| Crystal | Functional | Remark | Result |
|---|---|---|---|
| HfO₂(210) [Pca2₁] on cubic Pt(111) | r²SCAN+rVV10 | this method missed its lab check | cross-plane DC dielectric constant of the film 19.6 |
| YSn3 on ZnO(0001) | r²SCAN with HSE06 band edges | this method failed its lab check | n-type Schottky barrier height -0.04 eV; p-type Schottky barrier height 2.54 eV |